First-principles data

With HSE06, we obtain for Rb3FeO4 [I4/mmm] (on the lattice of K3FeO4) a mean distance between the Rb site and its first-shell neighbors of 2.856 Å.